Computed values

Q: What does r2SCAN with independent particles and HSE06's gap, at long wavelengths give for Li₂MgCdHfO₅ [C2, #5] (gap: HSE06, wavelength: 589, thickness: 500)?
A: The independent-particle refractive index in the long-wavelength limit is 1.90 and the independent-particle birefringence Δn in the long-wavelength limit is 0.023.

Q: What does r2SCAN+rVV10 with independent particles and HSE06's gap, at long wavelengths give for Tl₂TeO₆ [P321, #150] (gap: HSE06, wavelength: 589, thickness: 500)?
A: The independent-particle refractive index in the long-wavelength limit is 2.24 and the independent-particle birefringence Δn in the long-wavelength limit is 0.015.

Task: estimate the r2SCAN+U with independent particles and HSE06's gap, at long wavelengths result for FeO [Immm, #71] (gap: HSE06, wavelength: 589, thickness: 500).
Answer: independent-particle refractive index in the long-wavelength limit 2.18 and independent-particle birefringence Δn in the long-wavelength limit 0.047
In the lab, FeO (wüstite, Fm-3m) shows a refractive index of 2.32 (at 589 nm).

Task: estimate the r2SCAN with independent particles and HSE06's gap, at long wavelengths result for C28H2O10N28S4 [P-1] (gap: HSE06, wavelength: 589, thickness: 500).
Answer: independent-particle refractive index in the long-wavelength limit 1.90 and independent-particle birefringence Δn in the long-wavelength limit 0.734